Computed values

MgIn2Te3 in #160 | r2SCAN+rVV10 | shear modulus: 9 GPa | Young's modulus: 25 GPa
Hf3O in Cmmm | r2SCAN | formation energy: -1.44 eV per atom
TaNiB2 in Pnma, interstitial H | r2SCAN | binding energy of one added H atom: -0.98 eV | volume that one added H atom takes up: 2.2 Å³ | change of the cell's net moment with one H atom added: 0.00 μB
B5As3S3 in #9 | r2SCAN+rVV10 | formation energy: -0.24 eV per atom
TiNbN2 in #12, (101) surface | RPBE | adsorption energy of H by RPBE: -0.07 eV
Rb2SrB3CN2 in #5, (001) surface | r2SCAN+rVV10 | surface energy: 0.14 J/m²
Zr3C2Te in #166 | r2SCAN | density: 7.17 g/cm³ | energy above competing phases: 26 meV/atom | cohesive energy: 6.77 eV/atom | states at Fermi level: 0.22 per eV per atom
Li6PbZnGa4F24 in #149 | r2SCAN+rVV10 | net magnetic moment: 0.00 μB per atom